Simulation summary

When ordered Ba0.25Sr0.75O (Amm2, orthorhombic) is calculated with optPBE-vdW, the formation energy is -2.79 eV/atom.